r²SCAN on HSE06 geometries predicts that the cobalt interstitial (Co_i) in m-hafnium oxide (charge +1, spin 1, about Ci symmetry, nucleus: Hf with 7 O at 2.04 to 2.24 Å, 3.79 Å from the atom with the most spin, mean of 2 alike) (remark: hardly checked against measurements for such a metal; the isotropic part lacks core polarization) has an isotropic hyperfine coupling constant of ¹⁷⁷Hf of 0.17 MHz and an axial part (A∥ − A_iso)/2 of the ¹⁷⁷Hf hyperfine tensor of 0.16 MHz.